DFT results

Within vdW-DF-cx, the (11-20) surface of RbFeO6I (space group P312) (5.0 Å film) is found to have a largest on-site spin moment of 2.916 μB.
C₆N₆NiPt (space group Fm3̄m) was studied in MGGAC, where its largest on-site spin moment equals 1.732 μB.
Within DFT-HSE06, manganese ruthenium nitride (Mn₁₅RuN₁₆) (space group Im3̄m) (remark: not the ground state) is found to have a largest on-site spin moment of 3.779 μB.
Within r2SCAN+SOC, rubidium lithium chromium iodide (Rb₂LiCrI₆) (space group P3̄m1) is found to have a largest on-site spin moment of 3.200 μB and a largest magnitude of the atomic orbital moment μL of 0.055 μB.
A chromium atom occupying a copper lattice site in 3R-CuLaO₂ (1 of 8 replaced) was studied in DFT-r2SCAN (remark: doubtful: differences from other cells or methods may come from unequal k-meshes, smearings or other settings), where its largest on-site spin moment equals 3.365 μB.
A (0 0 1)-oriented surface of monoclinic EuI₂ (film thickness 7.7 Å) was studied in HISS, where its largest on-site spin moment equals 6.984 μB.
The (100) surface of NaNpCO5 (space group Pmn21) (7.3 Å film) was studied in DFT-r2SCAN (remark: doubtful: the cell isn't fully relaxed), where its largest on-site spin moment equals 1.598 μB.
A rhenium atom occupying an indium lattice site in perovskite InLaO₃ (doped with 25% rhenium) was studied in DFT-PBEsol (remark: doubtful: two programs disagree under PBEsol), where its largest on-site spin moment equals 1.092 μB.
Within DFT-PBEsol, rubidium vanadium fluoride (Rb₂VF₄) (space group I4/mmm) is found to have a largest on-site spin moment of 2.320 μB.
magnesium cadmium copper oxide (MgCd₂CuO₄) (space group Cmmm) was studied in DFT (LDA), where its largest on-site spin moment equals 0.000 μB.
Within DFT-HSE06, a (112̄0) slab of lithium cerium copper phosphide (LiCeCu₂P₂) (~8 Å thick, outermost Ce replaced by La) is found to have a largest on-site spin moment of 0.970 μB.
Cs2Mn3Se4 (space group Ibam) was studied in DFT-PBEsol (remark: not the ground state; doubtful: it relaxed to a cell whose proportions differ from the given one's by over 8%), where its largest on-site spin moment equals 4.332 μB.
Within DFT (LDA), Cl₄GeMn (space group C2/m) is found to have a largest on-site spin moment of 4.768 μB.
Within DFT-r2SCAN, scandium nickel bromide (Sc₇NiBr₁₂) (space group R3̄) is found to have a largest on-site spin moment of 0.564 μB.
Within DFT-r2SCAN, elpasolite F₆HoNaRb₂ is found to have a largest on-site spin moment of 3.914 μB.
Within rVV10, a neutral bismuth-site vacancy (site 2 of 3) in Bi₃SSbTe₅ (space group Cm) (periodic cell with 30 atoms) is found to have a largest on-site spin moment of 0.188 μB.